First-principles data

tetragonal MgSeO₄ (magnesium selenate) [I4̄, tetragonal], under biaxial strain of +0.75% in the (001) plane
functional: GGA-PBEsol
volume: 19 Å³ per atom

trigonal TaMo₄VC₃ [P3m1, trigonal]
functional: PET-OMat-S (machine-learned potential)
volume: 13 Å³ per atom

trigonal Ni₂CuAl₃ [P3̄m1, trigonal]
functional: LDA
volume: 12 Å³ per atom

tetragonal Sc₂CoAg [P4/mmm, tetragonal]
functional: SOGGA
volume: 17 Å³ per atom